Density: theory against experiment

### spinel CdIn2O4 (Fd-3m)
| source | value | notes |
|---|---|---|
| r²SCAN+rVV10 | 6.99 g/cm³ | calculated |
| DFT (PBEsol) | 6.908 g/cm³ | calculated |
| DFT (PBE) | 6.638 g/cm³ | calculated |
| DFT (r2SCAN) | 6.93 g/cm³ | calculated |
| hybrid DFT (HSE06) | 6.95 g/cm³ | calculated |
| experiment | 6.92 g/cm³ | spinel, powder |

### C15 GdCo2
| source | value | notes |
|---|---|---|
| DFT (r2SCAN) | 9.74 g/cm³ | calculated |
| experiment | 9.6 g/cm³ | - |
| experiment | 9.7 g/cm³ | Laves phase |

### KSbClF3 (Pbca)
| source | value | notes |
|---|---|---|
| PBE0 | 3.39 g/cm³ | calculated |
| DFT (r2SCAN) | 3.54 g/cm³ | calculated |
| experiment | 3.5 g/cm³ | measured density |

### Ca11InSb9 (Iba2)
| source | value | notes |
|---|---|---|
| r²SCAN+rVV10 | 4.43 g/cm³ | calculated |
| experiment | 4.38 g/cm³ | orthorhombic, calculated from X-ray cell |

### Bi12GeO20 (I23)
| source | value | notes |
|---|---|---|
| r²SCAN+rVV10 | 9.31 g/cm³ | calculated |
| DFT (r2SCAN) | 9.1 g/cm³ | calculated |
| r²SCANh | 9.16 g/cm³ | calculated |
| HSEsol | 9.42 g/cm³ | calculated |
| hybrid DFT (HSE06) | 9.04 g/cm³ | calculated |
| experiment | 9.2 g/cm³ | cubic, X-ray density |
| experiment | 9.22 g/cm³ | - |
| experiment | 9230 kg/m³, or 9.23 g/cm³ | cubic, single crystal |

### Ni13Ga3Ge6 (P3121)
| source | value | notes |
|---|---|---|
| DFT (r2SCAN) | 8.87 g/cm³ | calculated |
| experiment | 8.74 g/cm³ | X-ray density, X-ray diffraction |

### NH4VO3 (Pbcm)
| source | value | notes |
|---|---|---|
| r²SCAN+rVV10 | 2.41 g/cm³ | calculated |
| experiment | 2.326 g/cm³ | orthorhombic |
| experiment | 2.33 g/cm³ | orthorhombic |

### Cs2GeF6 (Fm-3m)
| source | value | notes |
|---|---|---|
| PBE0 | 3.96 g/cm³ | calculated |
| hybrid DFT (HSE06) | 3.95 g/cm³ | calculated |
| r²SCAN+rVV10 | 4.33 g/cm³ | calculated |
| DFT (PBE) | 3.879 g/cm³ | calculated |
| DFT (PBEsol) | 4.197 g/cm³ | calculated |
| experiment | 4.1 g/cm³ | 298 K |

### K2MnO4 (Pnma)
| source | value | notes |
|---|---|---|
| DFT (r2SCAN) | 2.86 g/cm³ | calculated |
| r²SCANh | 2.88 g/cm³ | calculated |
| r²SCAN+U | 2.86 g/cm³ | calculated |
| experiment | 2.8 g/cm³ | 296 K |

### cubic KClO4 (F-43m)
| source | value | notes |
|---|---|---|
| r²SCAN+rVV10 | 2.3 g/cm³ | calculated |
| DFT (r2SCAN) | 2.22 g/cm³ | calculated |
| experiment | 2.177 g/cm³ | cubic, 613 K, X-ray density, X-ray powder diffraction |

### CsGdZnTe3 (Cmcm)
| source | value | notes |
|---|---|---|
| r²SCAN+rVV10 | 5.68 g/cm³ | calculated |
| DFT (r2SCAN) | 5.46 g/cm³ | calculated |
| hybrid DFT (HSE06) | 5.41 g/cm³ | calculated |
| DFT (PBE) | 5.35 g/cm³ | calculated |
| experiment | 5.679 g/cm³ | orthorhombic, 153 K, calculated from X-ray cell |

### Na5P3O10·6H2O (P-1)
| source | value | notes |
|---|---|---|
| r²SCAN+rVV10 | 2.16 g/cm³ | calculated |
| DFT (r2SCAN) | 2.12 g/cm³ | calculated |
| experiment | 2.12 g/cm³ | - |
| experiment | 2.1 g/cm³ | triclinic, single crystal |

### SbSeBr (Pnma)
| source | value | notes |
|---|---|---|
| HSEsol | 5.41 g/cm³ | calculated |
| vdW-DF-cx | 5.53 g/cm³ | calculated |
| hybrid DFT (HSE06) | 4.85 g/cm³ | calculated |
| optB86b-vdW | 5.4 g/cm³ | calculated |
| PBE+D3(BJ) | 5.514 g/cm³ | calculated |
| experiment | 5.57 g/cm³ | 298 K, X-ray |

### Cu2SO4 (Fddd)
| source | value | notes |
|---|---|---|
| r²SCAN+D3(BJ) | 4.343 g/cm³ | calculated |
| DFT (PBE) | 3.65 g/cm³ | calculated |
| r²SCAN+D4 | 4.32 g/cm³ | calculated |
| DFT (r2SCAN) | 4.21 g/cm³ | calculated |
| r²SCAN+U | 4.24 g/cm³ | calculated |
| experiment | 3.605 g/cm³ | - |

### Tb2O3 (C2/m)
| source | value | notes |
|---|---|---|
| DFT (r2SCAN) | 8.7 g/cm³ | calculated |
| experiment | 8.561 g/cm³ | monoclinic |

### rhombohedral perovskite LaCoO3
| source | value | notes |
|---|---|---|
| hybrid DFT (HSE06) | 7.5 g/cm³ | calculated |
| DFT-LDA | 7.767 g/cm³ | calculated |
| r²SCAN+U | 7.32 g/cm³ | calculated |
| r²SCANh | 7.48 g/cm³ | calculated |
| DFT (r2SCAN) | 7.41 g/cm³ | calculated |
| experiment | 7.3 g/cm³ | perovskite, from unit-cell volume |
| experiment | 7280 kg/m³, or 7.28 g/cm³ | 298 K, from lattice constants |